rVV10 gives hexagonal RePBr in P-6m2, #187 a lattice constant a of 3.248 Å, a lattice constant c of 12.59 Å, a density of 8.580 g/cm³ and a mean distance to the nearest neighbour of 2.566 Å.